InGa4AlN6 (R3, #146), neutral antisite In on the Ga sublattice (In_Ga) (site 1 of 2), 24-atom cell, from the pure elements; r2SCAN meta-GGA; formation energy: 1.34 eV
Co5NiCu2 (Pmm2, #25), neutral antisite Co on the Cu sublattice (Co_Cu) (next to 10 Co and 2 Cu), 32-atom cell; DFT (PBEsol); density of states within about 0.4 eV of the Fermi level: 1.074 states/eV per atom; spin polarisation near the Fermi level: -63.46 %; net spin moment of the cell: 35.71 μB; largest spin moment on one atom: 1.642 μB